Simulation summary

r²SCAN+rVV10 predicts that the etch step (*Si)3SiF + F2(g) → (*Si)2SiF2 + *SiF (F2 breaking the Si-Si back bond) on Si(111), with one H on each top Si atom (1.15 nm² cell) has a ΔZPE of reaction (separated reactants → product) of 0.08 eV. r²SCAN+rVV10 predicts that the reaction GeCl2(g) → GeCl2* (addition to dangling bonds; the Ge atom bridges the two sites) at neighbouring atoms of two dimers in one row (bare Ge and bare Ge) on clean silicon (001) surface with a 2×1 reconstruction (surface supercell of 2.36 nm²) (remark: a state with two lone dangling bonds may have a lower, spin-polarized form) has a ΔZPE of reaction (separated reactants → product) of 0.05 eV.